Compound & Symmetry & Method & Remark & Magnetic moment [μ_B/atom] \\
\hline
Sr3In4Se5 & No. 164 & r2SCAN+rVV10 & - & 0.00 \\
Bi3O4F & No. 197 & PBEsol & - & 0.00 \\
ScIn(PO4)2 & No. 119 & r²SCAN & - & 0.00 \\
Ag2PbSe3 & No. 9 & r²SCAN & - & 0.00 \\
BeSiB2As4 & I-4 & HSE06 & - & 0.00 \\
Li2VF6 & No. 10 & r2SCAN+rVV10 & - & 0.00 \\
Cu2BeGeSe4 & No. 121 & r²SCAN & - & 0.00 \\
Ce2Y2O7 & No. 227 & r2SCAN+rVV10 & - & 0.00 \\
Cu2AlBTe4 & I-4 & HSE06 & - & 0.00 \\
GdAlTiO5 & No. 2 & r2SCAN+U & the magnetic order is undecided & 0.00 \\
CsRbPdGe2 & No. 51 & r2SCAN+rVV10 & - & 0.00 \\
Hf16Ta4TlC16Sb8 & No. 164 & r2SCAN+rVV10 & - & 0.00 \\
Li10Lu10O19 & No. 3 & r²SCAN & - & 0.00 \\
GaOF & No. 59 & r2SCAN+rVV10 & - & 0.00 \\
Ta8Mo4AsSe23 & No. 1 & r2SCAN+rVV10 & - & 0.00 \\
Sc3Hf2B4N3 & No. 186 & PBEsol & - & 0.00 \\
Zn5B12N2 & No. 166 & r²SCAN & - & 0.00 \\
Ti2TaGa2C2 & No. 164 & r²SCAN & - & 0.00 \\
FeCo3Ga4 & No. 123 & r²SCAN & - & 0.00 \\
Ac2AgPO2 & No. 160 & r²SCAN & - & 0.00 \\
SiHSF & No. 6 & r2SCAN+rVV10 & - & 0.00 \\
Cu3MnS4 & P-43m & r²SCAN & the magnetic order is undecided & 0.00 \\
SrB6O10 (strontium hexaborate) & No. 4 & r²SCAN & - & 0.00 \\
Li6Zn3N4 & No. 164 & r²SCAN & - & 0.00 \\
CsNa3In4Te8 & No. 9 & r2SCAN+rVV10 & - & 0.00 \\
Sc2Ti3B2C4 & No. 194 & r²SCAN & - & 0.00 \\
Co3Ni2Pt & No. 12 & r²SCAN & - & 1.24 \\
Rb7Er6IrS14 & No. 148 & r²SCAN & 4f moments left out & 0.00 \\
LiMgVO4 & No. 148 & r2SCAN+U & - & 0.00 \\
Fe2Ga2S5 & P63/mmc & r2SCAN+rVV10 & the magnetic order is undecided & 0.00 \\
Nb4SiC3 & No. 194 & r²SCAN & - & 0.00 \\
NaVO3 (sodium metavanadate) & No. 63 & r2SCAN+U+rVV10 & - & 0.00 \\